Calculated properties

According to PET-MAD-S 1.6+D3(BJ) (machine-learned potential), a sheet of MoS2 (two layers, turned 180°, S over a hollow) has an interlayer binding energy Eb of the two sheets of 0.453 J/m².
At the revTPSS level, NaLiSb2Se4 [Pmm2] (1 + 1 superlattice) (remark: doubtful: the gap is so narrow that the bands may be inverted) shows an electron effective mass m* of 0.05 m_e.